Calculated properties

a-SiO₂ at a surface coverage of 4.1 OH/nm², reaction (O)2Si(OEt)2* + H2O → (O)2Si(OH)(OEt)* + EtOH (co-reactant's ligand exchange; following O-H* + Si(OEt)4 → O-Si(OEt)3* + EtOH and then O-H* + O-Si(OEt)3* → (O)2Si(OEt)2* + EtOH; the grafted Si is bonded to two O of the surface), lateral cell size 1.45 nm²; transition-state theory on HSE06-D3(BJ)//r2SCAN+rVV10 with a ωB97M-V cluster correction (remark: r2SCAN+rVV10 missed its lab check on barriers; one patch of a glass that a learned potential made); log10 of the rate constant of crossing the barrier in s⁻¹ (from the adsorbed state, 300 °C): -0.7; log10 of the rate constant of crossing the barrier in s⁻¹ (from the adsorbed state, 400 °C): 0.9